DFT results

Task: estimate the PBE+D3(BJ) result for Ti2Sn2S7Se in P3m1 (remark: doubtful: the cell's symmetry or starting geometry may have kept it from a lower structure).
Answer: mean distance to the nearest neighbour 2.506 Å, shortest distance from Ti to its first shell of neighbours 2.419 Å and longest distance from Ti to its first shell of neighbours 2.592 Å

Task: estimate the PBEsol result for FeCoO2 in #156 (uniaxially strained by +0.75% along [0001]).
Answer: volume 9.4 Å³ per atom

Q: What does r2SCAN give for TiReS2Te2 in #187 (pressure: 1 GPa)?
A: The density of states within about 0.2 eV of the Fermi level is 0.563 states/eV per atom.

Task: estimate the rigid-ion Morse (force field) result for TiSi2O6 in #5 (remark: without LO-TO splitting).
Answer: highest zone-center phonon frequency 1033 cm⁻¹

Task: estimate the HSE06 result for HfTi3O8 in C222 (-3% biaxial strain in the (001) plane).
Answer: theoretical smallest direct gap 3.627 eV

Task: estimate the PBE result for an atomically thin sheet of BiSbSe3 (under an in-plane biaxial strain of -1.2%).
Answer: electron affinity 4.90 eV

Q: What does r2SCAN give for ordered ScIn0.5Al0.5O3 in #187 (lattice parameters set to Sc2GaAlO6 values)?
A: The mean distance to the nearest neighbour is 1.943 Å and the mean distance from the In site to its 5 nearest neighbours is 1.979 Å.

Task: estimate the PBEsol result for La3LuO6 in #8.
Answer: mean electron effective mass 1.37 electron masses